Computed values

r2SCAN molecular dynamics predicts that the recoil ejection of NH from the surface of amorphous Si$_2$N$_2$O with NH$_2$, OH and NH at 1.7, 3.4 and 3.4 per nm² respectively (1.18 nm² cell, 0 K, one simulation of a 10.66 eV kick along the outward normal to the whole NH unit, which is anchored by 2 N-Si bonds and whose N sits 1.94 Å below the top atom) (remark: a learned potential made the glass) has a sphere-integrated magnetic moment on the NH fragment after 73.3 fs of 1.27 μB and a sphere-integrated magnetic moment on the NH fragment after 87.17 fs of 1.26 μB.